Simulation summary

formula & symmetry & case & method & remark & result \\
\hline
intermetallic Cr$_3$Pt(110) & Pm-3n, no. 223 & terminated by half a layer of Cr over Cr and Pt & r2SCAN & - & isotropic part of the surface stress tensor (positive for tension) -0.6 N/m \\
gold chromium telluride AuCrTe$_4$ & P2/m, no. 10 & (001) facet, terminated by half a layer of Te over half a layer of Au, half a layer of Te and Te & r2SCAN+rVV10 & - & workfunction 5.46 eV \\
Sc3.875Al0.125C3 & I-43d & random alloy & r2SCAN & - & mixing enthalpy ΔH$_{mix}$ -8.0 meV per atom; symmetric Margules parameter W -0.461 eV per shared site; ρ 3.81 g/cc; deviation from Vegard's law, (V − V$_{Vegard}$)/V$_{Vegard}$ 0.5 % \\
Sr$_2$RhSbO$_6$ & P2$_1$/c, no. 14 & lithium-on-strontium substitution, in the growth that favours it most & r2SCAN with HSE06 band edges & - & charge-state 0 formation energy (E$_F$ at the VB maximum) 3.07 eV; charge-state -1 formation energy (E$_F$ at the VB maximum) 3.19 eV \\
Cu$_4$SiP$_8$ & I4$_1$/a, no. 88 & selenium-on-phosphorus substitution, site 16f at 0.09 0.14 0.37, in the growth that favours it most & r2SCAN with HSE06 band edges & - & charge-state +1 formation energy (E$_F$ at the VB maximum) 0.11 eV; charge-state 0 formation energy (E$_F$ at the VB maximum) 1.43 eV; charge-state -1 formation energy (E$_F$ at the VB maximum) 2.98 eV \\
vanadium oxide V$_2$O$_5$ & Cc, no. 9 & oxygen interstitial & HSE06 & - & (2+/3+) charge transition level above the VBM 0.75 eV; (2+/3+) charge transition level below the CBM 2.23 eV; (0/2+) charge transition level above the VBM 2.00 eV; (0/2+) charge transition level below the CBM 0.98 eV; (2-/0) charge transition level above the VBM 2.27 eV; (2-/0) charge transition level below the CBM 0.71 eV \\
CuV2S4 & Fd-3m & (111) surface, ending in half a plane of V over Cu & r2SCAN & - & isotropic part of the surface stress tensor (positive for tension) -0.4 N/m \\
SrCaTeSe & R3m, no. 160 & missing selenium atom & DD-RSH-CAM & further charges may be stable & (+/2+) charge transition level above the VBM 1.21 eV; (+/2+) charge transition level below the CBM 1.70 eV; (0/+) charge transition level above the VBM 2.13 eV; (0/+) charge transition level below the CBM 0.78 eV \\
wurtzite ZnO & P63mc & Cl on O's site next to Li on Zn's site & HSE06 & Li_Zn probably holds its hole too weakly here & binding energy for E$_F$ = E$_v$ + E$_g$/2 (isolated defects minus complex) 0.91 eV; binding energy for n-type limit, E$_F$ = E$_c$ (isolated defects minus complex) 0.91 eV \\
Zn$_{0.5}$Fe$_{0.5}$V$_2$O$_4$ & I4$_1$/a, no. 88 & random alloy & HSE06 & - & theoretical band-gap energy 2.18 eV \\
zinc indium gallium oxide Zn$_2$InGaO$_5$ & P6$_3$/mmc, no. 194 & (10-10) facet, terminated by Zn$_2$O$_3$ over In$_2$Ga$_2$O$_4$, from the bulk band edges & r2SCAN & - & E$_{vac}$ − E$_{VBM}$ 6.40 eV \\
intermetallic CoIr$_3$(001) & C2/m, no. 12 & terminated by half a layer of Co over Ir & r2SCAN & - & isotropic part of the surface stress tensor (positive for tension) 1.8 N/m \\